{"compound": "Al3 Ga1 Li4 Se8", "space_group": "I-4m2", "method": "HSE06", "excess enthalpy over a mechanical mixture of P-4m2 LiGaSe₂ and P-4m2 LiAlSe₂ [meV atom⁻¹]": 0.316}
{"compound": "Al1 Ga3 Li4 Se8", "space_group": "I-4m2", "method": "rSCAN", "remark": "doubtful: it includes the strain energy of another functional's geometry", "excess enthalpy over a mechanical mixture of P-4m2 LiGaSe₂ and P-4m2 LiAlSe₂ [meV atom⁻¹]": 0.356}